First-principles data

[DFT-r2SCAN] tetragonal Ni4Zn3Si in P4/mmm, #123: 3d-projected electron count per Ni site in the occupied bands = 9.0, centroid of the occupied Ni 3d PDOS (E_F = 0) = -2.19 eV, 3d-projected electron count per Zn site in the occupied bands = 10, centroid of the occupied Zn 3d PDOS (E_F = 0) = -7.53 eV, 3p-projected electron count per Si site in the occupied bands = 3.1, centroid of the occupied Si 3p PDOS (E_F = 0) = -5.76 eV
[DFT-r2SCAN] orthorhombic Sr2InSi2 in Cmmm, #65: 5s-projected electron count per In site in the occupied bands = 1.6, centroid of the occupied In 5s PDOS (E_F = 0) = -4.99 eV, 5p-projected electron count per In site in the occupied bands = 2.4, centroid of the occupied In 5p PDOS (E_F = 0) = -1.56 eV, 3p-projected electron count per Si site in the occupied bands = 3.3, centroid of the occupied Si 3p PDOS (E_F = 0) = -2.79 eV
[DFT-r2SCAN] AgScSi2O6 in C2/c: 4d-projected electron count per Ag site in the occupied bands = 9.9, Ag 4d-band center vs. VBM (occupied states) = -1.23 eV, 3d-projected electron count per Sc site in the occupied bands = 1.2, Sc 3d-band center vs. VBM (occupied states) = -3.89 eV, 3p-projected electron count per Si site in the occupied bands = 0.9, Si 3p-band center vs. VBM (occupied states) = -5.38 eV
[DFT-r2SCAN] Ag2In8Ga3 in Cmmm: 4s-projected electron count per Ga site in the occupied bands = 1.3, centroid of the occupied Ga 4s PDOS (E_F = 0) = -5.47 eV, 4p-projected electron count per Ga site in the occupied bands = 2.0, centroid of the occupied Ga 4p PDOS (E_F = 0) = -3.83 eV
[DFT-r2SCAN] Na5Eu4Si4O16F in I-4: 2p-projected electron count per O site in the occupied bands = 5.1, O 2p-band center vs. VBM (occupied states) = -2.28 eV, 2p-projected electron count per F site in the occupied bands = 5.6, F 2p-band center vs. VBM (occupied states) = -3.42 eV
[DFT-r2SCAN] orthorhombic Y3MgAgAu2Al2 in Amm2, #38: 4d-projected electron count per Y site in the occupied bands = 2.2, centroid of the occupied Y 4d PDOS (E_F = 0) = -2.26 eV, 4d-projected electron count per Ag site in the occupied bands = 9.7, centroid of the occupied Ag 4d PDOS (E_F = 0) = -5.67 eV, 5d-projected electron count per Au site in the occupied bands = 9.5, centroid of the occupied Au 5d PDOS (E_F = 0) = -5.27 eV
[r2SCAN+rVV10] RbBaBr3 in Pnma: 4p-projected electron count per Rb site in the occupied bands = 6.0, Rb 4p-band center vs. VBM (occupied states) = -8.92 eV, 5p-projected electron count per Ba site in the occupied bands = 6.0, Ba 5p-band center vs. VBM (occupied states) = -11.14 eV, 4p-projected electron count per Br site in the occupied bands = 5.8, Br 4p-band center vs. VBM (occupied states) = -0.96 eV
[DFT-r2SCAN] orthorhombic Mg3Ag5 in Cmmm, #65: 4d-projected electron count per Ag site in the occupied bands = 9.9, centroid of the occupied Ag 4d PDOS (E_F = 0) = -5.21 eV